First-principles data

## monoclinic CoNiRh4 (space group C2/m)
r2SCAN meta-GGA results
volume per atom: 12.9 Å³ per atom

## rhombohedral KLi6UO6 (space group R-3m)
r²SCAN+U results
shortest Li–O bond length: 1.95 Å
shortest U–O bond length: 2.17 Å
shortest K–Li bond length: 3.02 Å

## orthorhombic Ca2PtO4 (space group Imma)
r2SCAN meta-GGA results
b-axis hole mass mh,b: 1.4 m_0
c-axis hole effective mass: 1.9 m_0
hole mass along the a-axis: 2.4 m_0

## monoclinic CaGa4O7 (space group C2/c)
r²SCAN shifted to the HSE06 gap results
n∞: 1.72
electronic part of the relative permittivity (εel): 2.97
index of refraction at 589 nm: 1.75
double refraction at long wavelengths: 0.031
birefringence at a wavelength of 589 nm: 0.032
Abbe coefficient: 42

## monoclinic KPd(SO4)2 (space group C2/m)
r2SCAN meta-GGA results
absolute value of the nuclear quadrupole coupling constant of sulfur: 5.28 MHz
frequency of the uppermost S NQR line: 2.73 MHz

## rhombohedral CsNa2YCl6 (space group R3)
r²SCAN+rVV10 shifted to the HSE06 gap results
n∞: 1.65
electronic part of the relative permittivity (εel): 2.71
index of refraction at 589 nm: 1.67
double refraction at long wavelengths: 0.001
birefringence at a wavelength of 589 nm: 0.001
Abbe coefficient: 44

## orthorhombic Sc7Rh2S2 (space group Imm2)
r2SCAN meta-GGA results
bulk modulus B: 93 GPa

## tetragonal NaAm5Se8 (space group I-4)
r²SCAN+rVV10 results
D(EF) with spin-orbit interaction: 1.00 per eV per atom

## rhombohedral Hf3ZrNb8 (space group R3m)
r2SCAN meta-GGA results
ωp: 4.05 eV
root-mean-square Fermi velocity: 2.56 ×10⁵ m/s
interconnect figure of merit ρλ: 8.45 ×10⁻¹⁶ Ω m²
lowest free-carrier plasma energy: 3.82 eV
maximum plasma frequency: 4.16 eV
ρ0λ along the best axis: 8.04 ×10⁻¹⁶ Ω m²

## rhombohedral Sr2Pd3Si (space group R-3m)
r2SCAN meta-GGA results
remark: metallic, and in good metals electrons carry most of the heat
B/G ratio: 3.27
speed of longitudinal sound waves: 4.12 km s⁻¹
transverse elastic wave velocity vt: 1.92 km s⁻¹
average acoustic velocity: 2.16 km s⁻¹
Debye temperature θD: 238 K
minimum lattice thermal conductivity: 0.60 W/m-K

## tetragonal Sr2Cu3AuGe4 (space group P-4m2)
r2SCAN meta-GGA results
4d-projected local density of states at the Fermi level per eV per strontium atom: 0.35
3d-projected local density of states at the Fermi level per eV per copper atom: 0.14
5d-projected local density of states at the Fermi level per eV per gold atom: 0.16
4s-projected local density of states at the Fermi level per eV per germanium atom: 0.057
4p-projected local density of states at the Fermi level per eV per germanium atom: 0.51

## monoclinic Ca3Zn4Ga2 (space group C2/m)
r2SCAN meta-GGA results
absorptive part of the interband relative permittivity at 0.5 eV: 57
absorptive part of the interband relative permittivity at 0.75 eV: 62
absorptive part of the interband relative permittivity at 1 eV: 29
absorptive part of the interband relative permittivity at 1.25 eV: 25
absorptive part of the interband relative permittivity at 1.5 eV: 26
absorptive part of the interband relative permittivity at 2 eV: 13

## monoclinic CuBr2·4H2O (space group P21/c)
r²SCAN+rVV10 shifted to the HSE06 gap results
direct absorption edge (α = 1 μm⁻¹): 2.90 eV
calculated blueshift of the absorption onset from the bandgap: 0.03 eV
direct absorption edge (α = 10 μm⁻¹): 2.96 eV
coefficient of direct absorption for 589 nm light: 0.00 per μm
maximum theoretical PV efficiency for a 0.5-micrometer-thick absorber (direct absorption only): 5.8 %

## MnTa2O6 (space group P42/mnm)
HSE06 hybrid DFT results
highest Mn on-site moment magnitude within atom-centered spheres: 4.21 μB

## BaEuCu2S2F2 (space group P4mm)
r2SCAN meta-GGA results
magnetic moment per atom: 0.88 Bohr magnetons per atom

## tetragonal In3Sn (space group I4/mmm)
r2SCAN meta-GGA results
L*: 95
CIELAB a* (+ red, − green): 0.00
CIELAB yellow-blue coordinate b*: 0.00
CIE 1976 a,b chroma: 0.00

## monoclinic Y2Pd2Zn3 (space group C2/m)
r2SCAN meta-GGA results
intensity reflection coefficient at 450 nm: 51 %
intensity reflection coefficient at 550 nm: 60 %
intensity reflection coefficient at 633 nm: 63 %
intensity reflection coefficient at 650 nm: 63 %

## triclinic C12H17Cl2NO4 (space group P-1)
r²SCAN+rVV10 results
me* along b: 2.4 m_0
conduction-band effective mass at 14° from the a axis: 26 m_0

## trigonal Ag2ZrF8 (space group P-3m1)
r2SCAN meta-GGA results
E_hull: 124 meV atom⁻¹
atomization energy per atom: 4.12 eV/atom
calculated density: 4.60 g/cm^3

## tetragonal B (space group P42/nnm)
r2SCAN meta-GGA results
mean Bader effective charge QB of B: 0.00 e

## Nb3Mo2Rh (space group Cmmm)
r2SCAN meta-GGA results
volume per atom: 16.4 Å³ per atom

## tetragonal MgZr2Mn (space group P4/mmm)
r2SCAN meta-GGA results
real part of the dielectric function at 633 nm: -2.4
ε″(633 nm): 23

## CsSrAs (space group Pnma)
r²SCAN+rVV10 results
formation energy from the elements: -1.01 eV/atom

## tetragonal Mn6GeSi (space group P4/mmm)
r2SCAN meta-GGA results
Si 3p electron count per atom (filled states): 3.3
centre of gravity of the occupied Si 3p states with respect to the Fermi energy: -4.43 eV

## orthorhombic C8H12FeN2O4S (space group Pmc21)
r²SCAN+rVV10 shifted to the HSE06 gap results
refractive index na at 589 nm: 1.70
refractive index along the b axis at 589 nm: 1.63
real part of the refractive index for E ∥ c at 589 nm: 1.63

## triclinic Li5Ni3Mn2O10 (space group P-1)
r²SCAN+U results
electron m* at 16° relative to [101]: 3.5 m_0
electron mass in a direction 21° away from the perpendicular to the b–c plane: 9.8 m_0
electron effective mass at 25° from the normal to the ac plane: 40 m_0

## monoclinic Y2In3NpTe6 (space group C2/m)
r²SCAN+rVV10 results
modulus of the Np atomic spin moment with SO coupling: 3.70 μB

## tetragonal SrRuIrAs2 (space group I-4m2)
r2SCAN meta-GGA results
As 4p electron count per atom (filled states): 3.7
centre of gravity of the occupied As 4p states with respect to the Fermi energy: -4.64 eV

## monoclinic Ba4IrAg2 (space group C2/m)
r2SCAN meta-GGA results
average interband ε₂ between 800 and 2500 nm: 21

## monoclinic Mn2PdTe4 (space group C2/m)
r2SCAN meta-GGA results
remark: metallic, and in good metals electrons carry most of the heat
B/G ratio: 2.91
speed of longitudinal sound waves: 3.38 km s⁻¹
transverse elastic wave velocity vt: 1.64 km s⁻¹
average acoustic velocity: 1.85 km s⁻¹
Debye temperature θD: 189 K
minimum lattice thermal conductivity: 0.44 W/m-K

## monoclinic Rb3Ba2USe6 (space group C2/m)
r²SCAN+rVV10 results
mean Bader effective charge QB of Rb: 0.79 e
mean Bader effective charge QB of Ba: 1.43 e
mean Bader effective charge QB of U: 2.05 e
mean Bader effective charge QB of Se: -1.22 e

## monoclinic Sr2GaAl2 (space group C2/m)
r2SCAN meta-GGA results
⟨V_Bader⟩(Sr): 22.4 Å3
⟨V_Bader⟩(Ga): 38.1 Å3
⟨V_Bader⟩(Al): 31.4 Å3